First-principles data

Task: estimate the DFT (PBEsol) result for CaMg3C6 in Pm.
Answer: formation energy per atom 0.12 eV per atom